Simulation summary

Compound & Symmetry & Case & Method & Remark & Result \\
\hline
Ga2AlSb3 & P63mc & (10-10) surface, 3.7 Å film & HISS+SOC & - & computed band gap 2.13 eV \\
barium metal & - & (0001) film, ~14 Å thick & HSE06 & - & computed band gap 0.00 eV \\
InAu2Sb & R-3m & (11-20) surface, 10.4 Å film & HSE12s & - & density of states within about 0.2 eV of the Fermi level 0.454 states/eV per atom \\
cubic PuRh₂ & Fd-3m & Vac_Pu⁰, 24-atom host supercell, Pu-rich regime & r²SCAN & doubtful: it includes the strain energy of another functional's geometry & defect formation energy 1.73 eV \\
tetragonal CrTiZrN₃ & I4mm & - & HSE12 & - & computed band gap 0.00 eV \\
rutile stannic oxide & P4₂/mnm & (101) surface plane, 5.3 Å thick film & HSE06 & - & surface energy 1.52 J/m² \\
rhombohedral Ba₄LaRu₃O₁₂ & R-3m & Fe_Ru (site 1 of 2), 1 out of 6 & r²SCAN & not the ground state; doubtful: the run may have ended in a false, metastable or unconverged electronic or spin state & lattice constant a 5.902 Å; lattice constant c 30.13 Å; mean distance from the doped site to its 6 nearest neighbours 1.912 Å; change in volume per atom -0.281 % \\
triclinic Na₃MgHP₂O₈ & P-1 & Si_P, 1 out of 6 & PBEsol & - & computed widest gap near the Fermi level 4.782 eV; computed gap between filled and empty levels 0.000 eV \\
orthorhombic Cs₂Te₃ & Immm & Se_Te (4-fold site), 1 out of 21 & r²SCAN+rVV10 & - & substitution energy 0.30 eV \\
CoCu2Al & C2/m & - & PBEsol & - & computed band gap 0.00 eV \\
tetragonal BaCo₂Si₂ & I4/mmm & - & SOGGA & - & density of states within about 0.4 eV of the Fermi level 0.476 states/eV per atom \\
tetragonal WMn₂Ga & P4/mmm & (110) surface plane, 6.3 Å thick film & PBEsol & - & mean distance to the nearest neighbour 2.497 Å; distance between the film's outermost nuclei 4.902 Å; shortest distance between two atoms 2.456 Å \\
tetragonal LaRhNiAl₂ & P4/nmm & (100) surface plane, 6.4 Å thick film & r²SCAN & - & surface energy 1.48 J/m² \\
tetragonal KNa₄I₅ & I4/mmm & - & PET-MAD-S 1.6+D3(BJ) (machine-learned potential) & - & lowest optical phonon at the zone centre (negative if imaginary) 25.97 cm⁻¹ \\
tetragonal SrMgAgSn₂ & I-4m2 & (100) surface plane, 13.8 Å thick film & r²SCAN & - & work function 3.59 eV \\
B1 hafnium mononitride & - & Sb_Hf, 1 out of 27 & M06-SX & - & density of states within about 0.4 eV of the Fermi level 0.218 states/eV per atom \\
tetragonal ZnGa₂SiAs₄ & I-42m & - & rSCAN & - & energy of formation -0.37 eV per atom \\
hexagonal HfAgZn & P-6m2 & - & r²SCAN & - & volume 17.4 Å³ per atom \\
CaLaCo4Ge4 & P4/mmm & (101) surface, 11.1 Å film & PBEsol & - & density of states within about 0.2 eV of the Fermi level 0.657 states/eV per atom \\
monoclinic Hg₂Zn₄S₂TeSe₃ & Cm & - & r²SCAN & doubtful: it includes the strain energy of another functional's geometry & energy of mixing from HgZn2SSe2 and HgZn2STe2 in the P3m1 structure 1.043 meV/atom \\
spinel Mn ferrite & - & - & PBEsol+DMFT & - & largest lasting moment of a d shell in the paramagnet 4.807 μB; largest instantaneous moment of a d shell 4.826 μB \\
orthorhombic Pb₃SeTe₂ & Pmmn & (100) surface plane, 8.9 Å thick film & PET-OMat-S (machine-learned potential) & - & surface energy 0.20 J/m² \\
monoclinic Ba₂Ti₃Se₈ & C2/m & (110) surface plane, 6.6 Å thick film & sX-LDA & - & computed band gap 1.22 eV \\
SrLa2Ag2Al7 & C2/m & - & r²SCAN & - & density of states within about 0.4 eV of the Fermi level 0.409 states/eV per atom \\
tetragonal YZr₄N₄ & I4/m & (001) surface plane, 4.5 Å thick film & PET-OMAD-S (machine-learned potential) & - & surface energy 1.48 J/m² \\
rhombohedral Mg₃Y₄Bi & R-3m & - & PET-OMAD-S (machine-learned potential) & - & bulk modulus 46 GPa \\
rhombohedral TiTaCN & R3m & (11-20) surface plane, 9.2 Å thick film & PBEsol & - & surface energy 3.19 J/m² \\
Cd4ZnSeTe4 & I-4m2 & (100) surface, 4.5 Å film & r²SCAN & - & surface energy 0.24 J/m² \\
C15 TaV2 & Fd-3m & Ag substituting for V, 1 in 16 & OFR2 & - & density of states within about 0.4 eV of the Fermi level 0.869 states/eV per atom \\
monoclinic Zr₂Ti₃Si₄ & P2₁/c & - & PBEsol & - & density of states within about 0.4 eV of the Fermi level 0.618 states/eV per atom; shear modulus (Hill average) 109.3 GPa; Young's modulus (Hill average) 265.5 GPa; Poisson's ratio (Hill average) 0.215; longitudinal speed of sound in a polycrystal 7.686 km/s; transverse speed of sound in a polycrystal 4.631 km/s \\
B8 aluminium phosphide & - & Ge_P, 1 out of 24 & r²SCAN+D3(BJ) & - & substitution energy 1.93 eV \\
trigonal V₂Ru & P-3m1 & (11-20) surface plane, 8.4 Å thick film & r²SCAN+D3(BJ)-ATM+SOC & - & density of states within about 0.2 eV of the Fermi level 0.927 states/eV per atom \\